## 3C-GaP, complex formed by substitutional cadmium on the gallium site and the phosphorus vacancy, charge 0, atom: P with 3 Ga at 2.33 to 2.36 Å and 1 Cd at 2.65 Å, 2.6 Å from the defect
HSE06 ΔSCF on r2SCAN geometries results
remark: such values missed their lab check, which had only other elements; one k-point can split like atoms by about 0.3 eV
ΔBE(P 2p) vs. defect-free bulk: -0.52 eV